Simulation summary

Formula & Symmetry & Functional & Lattice constant a [Å] & Lattice constant c [Å] & experiment \\
\hline
delafossite CuAlO$_{2}$ & R-3m & RPBE & 2.910 & 17.247 & a = 2.864, c = 16.95 Å (rhombohedral) \\